Simulation summary

| compound | space group | case | method | calculated band gap Eg [eV] |
|---|---|---|---|---|
| Al3 Ni1 Ru2 | P4/mmm | +1.6% [001] uniaxial strain | HSE | 0.00 |
| CuAgSb2O4 | Pmn21 | - | GGA-PBEsol | 0.23 |